Simulation summary

With r2SCAN, we obtain for Pt3Cu2B (P4332) a magnetic moment per atom of 0.00 μ_B/atom.
With HSE06 with spin-orbit coupling, we obtain for the potassium magnesium beryllium phosphide K₂MgBeP₂ (Ibam) a theoretical energy band gap of 2.41 eV.
Calculations on the magnesium zirconium nitride MgZrN₂ (R3̄m) with HSE06 yield a theoretical E_g (direct) of 3.18 eV and a theoretical band gap in the presence of spin-orbit coupling of 2.02 eV.
Calculations on Hf9C4N6 (C2/c) with r2SCAN yield a formation energy from the elements of -1.58 eV per atom.
Calculations on strontium metaniobate (P3̄1m) with r2SCAN yield a crystal density of 4.73 g/cc, an E_hull (compound itself excluded from the hull) of 34 meV atom⁻¹ and an energy of cohesion of 6.62 eV per atom. Measurements on SrNb2O6 (monoclinic, P21/c) find a density of 5.11 g/cm³ (298 K).
With r2SCAN, we obtain for the (10-12) surface of LiBaP (P-6m2) (remark: may be polar) a surface energy of 0.65 J m⁻².
Calculations on the calcium scandium oxide Ca₆Sc₂O₉ (P3̄1m) with r2SCAN yield a magnetic moment per atom of 0.00 μ_B/atom.
With r2SCAN, we obtain for Mg₂CdTeSe₂ (Imm2) a mean atomic volume of 29.2 Å^3/atom.
Calculations on the calcium rhenium oxide Ca₉ReO₉ (P4/nmm) with r2SCAN yield a mean atomic volume of 13.8 Å^3/atom.
With r2SCAN, we obtain for Zr16Au17In15 (I-43m) a formation energy from the elements of -0.58 eV per atom.
With r2SCAN, we obtain for Sr₃Cl₂F₄ (I4/mmm) a theoretical energy band gap of 6.66 eV.
Calculations on the lanthanum tungsten oxide La₂WO₆ (P2₁2₁2₁) with HSE06 yield a theoretical energy band gap of 4.86 eV.
Calculations on a (101̄4) slab of actinium protactinium carbide AcPaC₂ (R3̄m) with r2SCAN+rVV10 yield a surface energy of 0.87 J m⁻².
With r2SCAN, we obtain for TlCu₁₄In₇Ga₆O₂₈ (P3̄) (temperature: 300, carriers: electrons, doping: 19) an effective polar phonon energy of 54 meV and an AMSET input longitudinal modulus of 207 GPa.
Calculations on a (110) slab of silver gold oxide AgAuO₂ (P2₁/c) with r2SCAN yield a surface energy of 1.03 J m⁻².
With r2SCAN+D4, we obtain for SiTeS (P2₁/c) a mean atomic volume of 29.6 Å^3/atom.